Formula  System  Theory  Remark  Quadrupole coupling C_Q of ¹¹⁵In [MHz]  Field-gradient asymmetry η
low-density a-InGaZnO4 (ρ = 5.24 g/cm³)  In atom (with a share of the trapped electrons; neighbours O at 2.10, 2.25, 2.26 and 2.30 Å; nearest metal In at 2.74 Å; 1.98 Å from the defect) at an O vacancy holding one H (charge -1; as H on metal; the missing O was bonded to 2 In and 1 Ga; nearest metals In at 1.6 Å, In at 2.0 Å, In at 2.9 Å, In at 3.5 Å and Ga at 3.5 Å)  r2SCAN  such values missed their lab check, which had only other elements; a learned potential made the glass; metals trap two of the electrons, and in HSE06 such forms are almost never as stable as charge +1  -376  0.34